DFT results

rev-vdW-DF2 run on fragmentation of adsorbed Hf(N(CH3)2)4 into surface-bound Hf(N(CH3)2)3 and N(CH3)2 species on the (100) face of HfN terminated by hafnium and nitrogen (remark: the program warned about an electronic state) finished: Hf-N distance in the transition state (breaking bond) = 3.54 Å, magnitude of the transition state's imaginary frequency (rigid slab) = 137 cm-1, net Bader charge on the adsorbate in the transition state = -0.86 e, zero-point correction to the forward barrier = -0.06 eV
rev-vdW-DF2 run on the reaction Hf(N(CH3)2)2* → Hf(N(CH3)2)* + N(CH3)2* on Si-terminated HfSi(210) (axes b < c < a) (remark: the saddle has no imaginary mode on a rigid slab) finished: Hf-N distance in the transition state (breaking bond) = 4.04 Å, net Bader charge on the adsorbate in the transition state = -0.23 e, zero-point correction to the forward barrier = -0.02 eV